Computed values

According to r²SCAN, YGa2Si [P4/mmm] has an E_f of -0.41 eV/atom.